At the PBE0-D3(BJ) level, gaseous [GaH2(NEt2)]2 shows a coordination bond length Ga-H, central atom to ligand of 1.557 Å, a coordination bond length Ga-N, central atom to ligand of 2.017 Å, an IAO atomic charge at the Ga centre of 0.49 e, a net atomic charge of the central gallium atom by Bader partitioning of 1.35 e and a separation of the two central atoms of 2.879 Å.
At the ωB97X-D3(BJ) level, gaseous GaH2(NHMe)⁻ (doublet, anion of: dihydrido(methylamido)gallium) (remark: the ion is at best metastable) shows a centre-to-ligand Ga–H distance of 1.617 Å, a distance between Ga and N of 1.930 Å, a H–Ga–H interatomic angle of 115 degrees, a minimum H-Ga-N angle of 108 degrees and a largest hydrogen–gallium–nitrogen bond angle of 109 degrees.
At the PBE0-D3(BJ) level, gaseous GaH3(AsH3) shows a coordination bond length Ga-H, central atom to ligand of 1.559 Å, a coordination bond length Ga-As, central atom to ligand of 2.649 Å, an IAO atomic charge at the Ga centre of 0.18 e and a net atomic charge of the central gallium atom by Bader partitioning of 1.10 e.
According to ωB97X-D3(BJ), gaseous GaH(OiPr)⁻ (singlet, anion of: hydrido(isopropoxo)gallium) has a centre-to-ligand Ga–H distance of 1.744 Å, a distance between Ga and O of 1.911 Å and an angle H-Ga-O of 94 degrees.
According to PBE0-D3(BJ), gaseous GaH2Cl has a coordination bond length Ga-H, central atom to ligand of 1.540 Å, a coordination bond length Ga-Cl, central atom to ligand of 2.142 Å, an IAO atomic charge at the Ga centre of 0.64 e and a net atomic charge of the central gallium atom by Bader partitioning of 1.31 e.